We ran optB86b-vdW on the MoSSe/MoSe₂ van der Waals bilayer (AbA CbC, upper layer ordered S-Mo-Se from the interface) (stacking notation starts at the bottom, capitals mark anions, common in-plane lattice imposed on the layers) (remark: not checked against measurements; sensitive to the choice of valence shells) and found that its total energy referenced to the AbA BaB-stacked structure is 15.36 meV per unit cell and its interlayer separation measured between the facing planes of atoms is 3.143 angstrom.
When a bilayer of WSSe (Se-W-S from the bottom) on MoSSe (Se-Mo-S from the bottom) with its upper layer shifted 7/12 of the cell's long diagonal from AbA AcA stacking (sites lettered from the bottom, anions in capitals, strained to a common lattice, AbA BaB is at 1/3) is calculated with r2SCAN+rVV10 (remark: not checked against measurements), the total energy referenced to the AbA BaB-stacked structure is 22.54 meV per unit cell, the interlayer separation measured between the facing planes of atoms is 3.305 angstrom and the electrostatic potential difference (vacuum above minus vacuum below) is -1340.2 mV.